Calculated properties

| compound | space group | theory | near-Fermi-level density of states (DOS, window half-width ≈ 0.4 eV) [states/eV per atom] |
|---|---|---|---|
| Ta8CuAuGa2 | P422 | r2SCAN | 0.603 |
| orthorhombic Mo3ReS6Se2 | Imm2 | v2-sregTM | 0.278 |